DD-PBE0 + transition-state theory with r²SCAN prefactors predicts that H interstitial in amorphous SnO2 (156-atom supercell, sample 6) (remark: a learned potential made the glass; the activation energy is too high, to judge by measurements on In-Ga-Zn oxides) has an activation energy of the defect's diffusivity (charge +1, 100 to 400 °C) of 1.31 eV and a log10 of the diffusivity's Arrhenius prefactor in cm²/s (charge +1, 100 to 400 °C) of -1.9.

HSE06 + transition-state theory with r²SCAN prefactors predicts that interstitial H in amorphous In-Ga-Sn oxide (In:Ga:Sn = 4:1:1) (155-atom sample no. 3) (remark: a learned potential made the glass; the activation energy is too high, to judge by measurements on In-Ga-Zn oxides; the highest saddle's energy is only estimated) has an activation energy of the defect's diffusivity (charge +1, 100 to 400 °C) of 1.28 eV and a log10 of the diffusivity's Arrhenius prefactor in cm²/s (charge +1, 100 to 400 °C) of -1.5.

HSE06 (relaxed in HSE06) + transition-state theory with r²SCAN prefactors gives interstitial H in amorphous In-W oxide (In:W = 5:1) (165-atom sample no. 1) (remark: a learned potential made the glass; the activation energy is too high, to judge by measurements on In-Ga-Zn oxides) an activation energy of the defect's diffusivity (charge +1, 100 to 400 °C) of 1.32 eV and a log10 of the diffusivity's Arrhenius prefactor in cm²/s (charge +1, 100 to 400 °C) of -1.2.

HISS + transition-state theory with r²SCAN prefactors predicts that oxygen vacancy in amorphous indium–gallium–zinc oxide (In:Ga:Zn atomic ratio 3:2:1) (174-atom supercell, sample 6) (remark: a learned potential made the glass; not checked against measurements; corrected for the glass's own relaxation) has an activation energy of the defect's diffusivity (charge +2, 100 to 400 °C) of 2.03 eV and a log10 of the diffusivity's Arrhenius prefactor in cm²/s (charge +2, 100 to 400 °C) of 0.2.

DD-PBE0 + transition-state theory with r²SCAN prefactors predicts that H interstitial in amorphous In-Mg-O (In:Mg = 5:1) (145-atom supercell, sample 2) (remark: a learned potential made the glass; the activation energy is too high, to judge by measurements on In-Ga-Zn oxides) has an activation energy of the defect's diffusivity (charge +1, 100 to 400 °C) of 1.48 eV and a log10 of the diffusivity's Arrhenius prefactor in cm²/s (charge +1, 100 to 400 °C) of -0.9.

r²SCAN + transition-state theory predicts that interstitial H in amorphous In-Ti oxide (In:Ti = 5:1) (155-atom sample no. 1) (remark: a learned potential made the glass; the activation energy is too high, to judge by measurements on In-Ga-Zn oxides) has an activation energy of the defect's diffusivity (charge +1, 100 to 400 °C) of 1.28 eV and a log10 of the diffusivity's Arrhenius prefactor in cm²/s (charge +1, 100 to 400 °C) of -0.9.

HISS + transition-state theory with r²SCAN prefactors predicts that H interstitial in amorphous In-Hf-O (In:Hf = 5:1) (155-atom supercell, sample 2) (remark: a learned potential made the glass; the activation energy is too high, to judge by measurements on In-Ga-Zn oxides) has an activation energy of the defect's diffusivity (charge +1, 100 to 400 °C) of 1.30 eV and a log10 of the diffusivity's Arrhenius prefactor in cm²/s (charge +1, 100 to 400 °C) of -0.7.

HISS + transition-state theory with r²SCAN prefactors gives interstitial H in amorphous In-Sn oxide (In:Sn = 5:1) (155-atom sample no. 4) (remark: a learned potential made the glass; the activation energy is too high, to judge by measurements on In-Ga-Zn oxides) an activation energy of the defect's diffusivity (charge +1, 100 to 400 °C) of 1.51 eV and a log10 of the diffusivity's Arrhenius prefactor in cm²/s (charge +1, 100 to 400 °C) of -1.2.